Calculated properties

rosiaite (PbSb2O6) / r²SCAN / m_e* 0.41 m0
cubic hafnium platinum silicide (HfPtSi) (space group F-43m, no. 216), (001)-plane biaxial strain: +2.4% / LDA / m_e* 1.24 m0
trigonal potassium palladium carbide (K2PdC2) (space group P-3m1, no. 164), under uniaxial strain of +1.5% in the [0001] direction / AM05 / m_e* 0.40 m0
tetragonal ordered Mg0.5Zn0.5O (space group P-4m2, no. 115), (100)-plane biaxial strain: +1% / PBE+rVV10L / m_e* 0.25 m0